Calculated properties

crystal  case  theory  remark  electron collisional ionisation rate coefficient in a Maxwellian plasma with kT_e = 2 eV [m³/s]  electron collisional ionisation rate coefficient in a Maxwellian plasma with kT_e = 3 eV [m³/s]  electron collisional ionisation rate coefficient in a Maxwellian plasma with kT_e = 5 eV [m³/s]  electron collisional ionisation rate coefficient in a Maxwellian plasma with kT_e = 10 eV [m³/s]
gaseous ZnH(SiMe3)  name: hydrido(trimethylsilyl)zinc  binary-encounter-Bethe (BEB) theory on Hartree-Fock orbitals with an ωB97M-V threshold  not checked against measurements  5.5e-16  3.9e-15  2.3e-14  1.1e-13